Formula & Space group & Method & Bulk modulus K [GPa] \\
\hline
PdCrTiO₆ & P4₂nm, no. 102 & r2SCAN+U & 234 \\